At the r²SCAN level, a (010)-oriented surface of Ta4CN (C2/m) (d_slab = 6.2 Å) shows a density of states within about 0.2 eV of the Fermi energy of 0.696 states/eV per atom. At the r²SCAN level, a neutral native Au interstitial (Au_i) in Au10CaBa (Pmmm) (24-atom simulation cell) shows a density of states within about 0.4 eV of the Fermi energy of 0.324 states/eV per atom.